Simulation summary

| Compound | Symmetry | Case | Method | Remark | Result | observed |
|---|---|---|---|---|---|---|
| PbZrO3 | Amm2 | +1.6% biaxial strain in the (010) plane | DFT (PBEsol) | - | mean electron mass 0.36 m_e | - |
| SnNiPdCu | F-43m | - | r2SCAN+rVV10 | - | density of states within about 0.2 eV of the Fermi level 0.472 states/eV per atom; mean Fermi velocity 7.415 10⁵ m/s | - |
| ordered ZnSiS1.5Te1.5 | C2/m | - | DFT (LDA) | doubtful | density of states within about 0.2 eV of the Fermi level 0.278 states/eV per atom | - |
| ordered W0.5Mo0.5O2 | P-421m | - | MACE-MPA-0 (machine-learned potential) | doubtful: it relaxed to a cell whose proportions differ from the given one's by over 8% | shear modulus (Hill average) 68.35 GPa; Young's modulus (Hill average) 184.7 GPa; elastic constant C11 232.1 GPa; elastic constant C12 171.8 GPa; elastic constant C13 182.3 GPa; elastic constant C33 389.0 GPa | - |
| Pb3CoS4 | Cmmm | - | DFT (r2SCAN) | not the ground state | net moment 0.37 μB/atom | - |
| W3MoS2Se6 | P3m1 | -1% uniaxial strain along [1-100] | rev-vdW-DF2 | - | volume 20.1 Å³/atom | - |
| ordered Hf0.5Zr0.5O2 | P-4m2 | (001) in-plane biaxial strain of -1% | DFT (PBEsol) | - | calculated smallest direct gap 4.387 eV | - |
| MnSrCO2 | Pmmm | uniaxial ε_[100] = +2%, ε⊥ = 0 | DFT (PBEsol) | - | mean distance to the nearest neighbour 2.076 Å; shortest distance from O to its first shell of neighbours 1.938 Å; longest distance from O to its first shell of neighbours 1.977 Å | - |
| RbScOSe | Pmm2 | - | DFT (PBEsol) | without LO-TO splitting | top optical phonon 457 cm-1 | - |
| ordered Mg0.25Hg0.75Se0.25Te0.75 | P4/mmm | - | MACE-MPA-0 (machine-learned potential) | - | bulk modulus 44 GPa | - |
| Li2MoO4 | Fd-3m | - | DFT (PBEsol) | - | static permittivity 10.8 | Li2MoO4 (R-3): static permittivity 5.5 (ceramic, microwave frequency, sintered at 540 C) |
| Cs4As3Cl3 | Cm | (001) in-plane biaxial strain of -1% | DFT (PBE) | - | calculated smallest direct gap 0.466 eV | - |